| formula | case | functional | remark | ¹⁷O QCC (C_Q) [MHz] |
|---|---|---|---|---|
| a-InGaZnO4 | O atom (bonded to 2 Ga and 1 Zn at 1.83 to 1.94 Å), defect-free, quenched sample 5 | r2SCAN with semicore states | such values missed their lab check; a learned potential made the glass | 5.12 |